First-principles data

Q: What does DD-RSH-CAM, with the vacuum from r2SCAN+rVV10 give for a (001) slab of tetragonal yttrium oxide bromide (space group P4/nmm, #129)?
A: The DD-RSH-CAM ionization potential is 8.64 eV and the DD-RSH-CAM electron affinity is 1.78 eV.

Task: estimate the DD-RSH-CAM, with the vacuum from r2SCAN+rVV10 result for a (0001) slab of trigonal ZnNiF₆ (space group P312, #149).
Answer: DD-RSH-CAM ionization potential 14.24 eV and DD-RSH-CAM electron affinity 6.33 eV

Task: estimate the DD-RSH-CAM, with the vacuum from r2SCAN+rVV10 result for a (10-1) slab of monoclinic CsTlF₂ (space group P2₁/m, #11).
Answer: DD-RSH-CAM ionization potential 6.25 eV and DD-RSH-CAM electron affinity 0.03 eV

Q: What does DD-RSH-CAM, with the vacuum from r2SCAN+rVV10 give for the (010) surface of MgTeO4 (space group Cmmm)?
A: The DD-RSH-CAM ionization potential is 9.90 eV and the DD-RSH-CAM electron affinity is 5.39 eV.